## trigonal Ba2TiMnSe6 (P-3m1), (0001) biaxial strain, ε = +1.5%
PBEsol results
remark: not the ground state
volume: 25 Å³/atom

## tetragonal RuNi3Si2 (P4mm)
PBEsol results
volume: 12 Å³/atom

## monoclinic ordered NbAs0.25P0.75 (C2), (001) biaxial strain, ε = -0.75%
HSE06 results
volume: 16 Å³/atom

## trigonal ordered In0.25Ga0.75N (P3m1)
r²SCAN results
volume: 12 Å³/atom